First-principles data

| compound | space group | system | theory | incompressibility [GPa] |
|---|---|---|---|---|
| SrPbSe₂ | #123 | - | PET-OMat-S (machine-learned potential) | 42 |
| Cd₂Mg₃ZnSe₆ | #1 | - | MACE-MPA-0 (machine-learned potential) | 45 |
| Ca4AsPO | I4mm | - | DFT (PBEsol) | 62 |
| chalcopyrite CdSnAs₂ | - | - | PET-OMAD-S (machine-learned potential) | 54 |
| ZnCdAt4 | P2221 | 2 + 2 superlattice | DFT (PBEsol) | 10 |
| ScNi4Ga | F-43m | - | DFT (PBEsol) | 173 |
| Li₂Al₂SiGe | #115 | - | PET-OMAD-S (machine-learned potential) | 61 |
| MgYScPt2 | I-4m2 | - | PET-OMat-S (machine-learned potential) | 95 |
| CdAlGaSe₃Te | #1 | - | PET-OMat-S (machine-learned potential) | 30 |
| NbCu₂ | #139 | - | HSEsol | 167 |
| InAl3P3Sb | P3m1 | - | rev-vdW-DF2 | 66 |
| Bi₂SeO₆ | #68 | - | DFT (PBEsol) | 114 |
| CuGa₂Te₄ | #111 | - | DFT (PBEsol) | 39 |
| Sc₂MnNiAu₈ | #139 | - | DFT (PBEsol) | 147 |
| Lu₂FeZnO₆ | #148 | - | DFT (PBEsol) | 144 |
| Mg₂NiPd | #225 | - | DFT (PBEsol) | 100 |
| BaAu2O2 | I41/amd | - | PET-OMat-S (machine-learned potential) | 59 |
| HfScInAl | #139 | - | HSE06 hybrid DFT | 91 |
| Ti2ZnAl | I4/mmm | - | HSE06 hybrid DFT | 117 |
| CaPdZn₆ | #123 | - | HSE06 hybrid DFT | 60 |
| BeZn₂STe₂ | #186 | - | PET-OMat-S+D3(BJ) (machine-learned potential) | 58 |
| PbCd2ZnSe4 | Pm | - | DFT (PBEsol) | 34 |
| SrCaCd₂Sn₂ | #156 | - | HSE06 hybrid DFT | 43 |
| BeHgMg2Te4 | R3m | - | MACE-MPA-0 (machine-learned potential) | 41 |
| RuPtGaAl | F-43m | - | N12 | 209 |
| TiTaNi₂Si₂ | #38 | - | DFT (PBEsol) | 178 |
| YRh2B2 | Fddd | - | PET-OMAD-S (machine-learned potential) | 179 |
| In₂AlGaSbAs₃ | #8 | - | PET-OMat-S (machine-learned potential) | 51 |
| V₃CrB₈ | #191 | - | DFT (PBEsol) | 289 |
| TiMo6 | R-3m | - | DFT (PBEsol) | 255 |
| ZrNb₂Mo | #123 | - | DFT (PBEsol) | 162 |
| BaSnSeO₆ | #149 | - | SevenNet-0+D3(BJ) (machine-learned potential) | 91 |